The (110) surface plane of Lu2Ge2O7 (C2/m, No. 12) (16.1-Å-thick slab) was studied in MACE-MPA-0+D3(BJ) (machine-learned potential), where its surface energy equals 1.21 J/m2.

Within DFT-PBEsol, the (11-20) surface plane of RbBrF6 (R-3m, No. 166) (7.8-Å-thick slab) is found to have a surface energy of 0.05 J/m2.

Within DFT-r2SCAN, Te_Sb in SnRb2Sb2 (C2/c, No. 15) (1 out of 12) is found to have a net spin moment of the cell of 1 μB and a largest spin moment on one atom of 0.095 μB.

The (010) surface plane of AlCdCuS3 (Cm, No. 8) (5.7-Å-thick slab) was studied in DFT-HSE06, where its theoretical smallest direct gap equals 2.424 eV.

Within vdW-DF-cx, Cl_O in BaRb2O2 (C2/m, No. 12) (1 out of 14) (remark: doubtful) is found to have a net spin moment of the cell of 0.000 μB and a largest spin moment on one atom of 0.000 μB.

Within DFT-PBEsol, the (010) surface plane of WLiNa3O5 (P-1, No. 2) (11.4-Å-thick slab) is found to have an electron affinity of 1.30 eV.

Within BEEF-vdW, Ni9Nb2Ti2Zr2 (P1, No. 1) is found to have a density of states within about 0.4 eV of the Fermi level of 0.929 states/eV per atom.

Within vdW-DF3-opt2, the (110) surface plane of Zn3AuCa (Cmcm, No. 63) (5.1-Å-thick slab) (remark: doubtful: it includes the strain energy of another functional's geometry) is found to have a surface energy of 0.85 J/m2.

The (110) surface plane of GaCoGe (F-43m, No. 216) (7.9-Å-thick slab) was studied in DFT (LDA), where its work function equals 4.68 eV.

The (010) surface of Ru2Co3Ni2 (Cm) (7.1 Å film) was studied in DFT-HSE06 (remark: doubtful: it includes the strain energy of another functional's geometry), where its surface energy equals 1.93 J/m2.

Within r2SCAN+rVV10, the (100) surface of Hf2CoSn (P21/m) (5.4 Å film) is found to have a density of states within about 0.2 eV of the Fermi level of 0.719 states/eV per atom.

Neutral V_Ge (site 4 of 8) in NiPtTi2Ge2 (Pm, No. 6) (48-atom host supercell) was studied in DFT-HSE06, where its theoretical gap between filled and empty levels equals 0.161 eV.

I substituting for Te (site 2 of 4) in NbMo3Se4Te4 (P3m1) (6.25% I) was studied in rev-vdW-DF2, where its density of states within about 0.4 eV of the Fermi level equals 0.250 states/eV per atom.

Within DFT (LDA), TaCuLi2Te4 (P-42m, No. 111) is found to have an energy of formation of -0.46 eV/atom.

Within MACE-MPA-0 (machine-learned potential), the (0001) surface plane of Bi2Sr3 (R-3c, No. 167) (10.8-Å-thick slab) is found to have a surface energy of 0.33 J/m2.

Within DFT-HSE06, the (001) surface plane of Au2Mg4Ca (P42/mnm, No. 136) (6.7-Å-thick slab) is found to have a theoretical band gap of 0.00 eV.